Simulation summary

Task: estimate the HSE06 on r2SCAN geometries result for an O atom (bonded to 2 Ga and 1 Zn; to 2 Ga and 2 Zn without the defect; 2.70 Å from the defect) at an O vacancy holding one H (charge +1; as H on metal; the missing O was bonded to 1 In and 2 Ga; nearest metals Ga at 1.9 Å, Ga at 2.1 Å, In at 2.3 Å, Zn at 2.8 Å and Zn at 3.1 Å) in amorphous form of InGaZnO4 (remark: such values missed their lab check; a learned potential made the glass; includes a lasting rearrangement of the glass).
Answer: C_Q (e²qQ/h) of ¹⁷O 4.50 MHz